Formula	System	Theory	Remark	Result
slab model of the monoclinic ZrO₂ (-101) surface (P21/c, free-standing, 8 cation layers)	pristine surface	one-shot HSE06 on r2SCAN+rVV10 orbitals and geometries	not checked against measurements	surface energy (mean of both faces) 1.4 J/m2; energy relative to the bulk monoclinic (P21/c) phase 377.4 meV per cation
self-supporting (110)-cut sheet of orthorhombic HfO₂ (polar space group Pmn2_1, No. 31) made up of 5 layers of cations	each surface loses 2 O per 47 Å² cell and gains 2 F per O lost, hkl referred to a 3.4 × 5.1 × 3.8 Å cell	PBEsol on r2SCAN+rVV10 geometries	not checked against measurements	surface energy (mean of both faces, relative to the crystal and free HF and H2O at 0 K) -0.1 J/m2; energy relative to the bulk monoclinic (P21/c) phase and free HF and H2O at 0 K 73.2 meV per cation; energy of the crystal that it was cut from relative to the bulk monoclinic (P21/c) phase 115.1 meV per cation; energy change from the bare film (per O replaced by 2 F, taking up HF and giving off H2O, negative if favorable) -2.155 eV; magnitude of the difference between its faces' vacuum levels 0.00 eV
slab model of the monoclinic Hf₀.₅Zr₀.₅O₂ (010) surface (P21/c, free-standing, 6 cation layers)	alternating Hf/Zr planes, under -3% in-plane biaxial strain, no adsorbates	one-shot HSE06 on r2SCAN+rVV10 orbitals and geometries	not checked against measurements	surface energy (mean of both faces, relative to the equally strained crystal) 1.3 J/m2; energy relative to the bulk monoclinic (P21/c) phase without strain 409.4 meV per cation; energy of the equally strained crystal that it was cut from relative to the bulk monoclinic (P21/c) phase without strain 65.0 meV per cation